Task: estimate the DFT (PBEsol) result for ClNPbSn (R3m).
Answer: theoretical E_gap 0.00 eV

Q: What does rigid-ion Morse (force field) give for BaO6SrZr2 (P4/mmm) (strained +1.8% in shear between [100] and [001])?
A: The strain energy is 1.119 meV atom⁻¹ and the shear stress τ is 1.367 GPa.

Task: estimate the SevenNet-l3i5 (machine-learned potential) result for TiTaC2 (P4/mmm).
Answer: stiffness matrix element C44 150.6 GPa, Voigt-Reuss-Hill Poisson ratio ν_VRH 0.233, vL (polycrystal) 7.469 km s⁻¹, polycrystalline transverse sound velocity 4.405 km s⁻¹ and Debye temperature (elastic) 658.2 K

Task: estimate the DFT (PBEsol) result for 2H-copper aluminum oxide.
Answer: energy per atom referenced to the P3m1 structure -473.1 meV atom⁻¹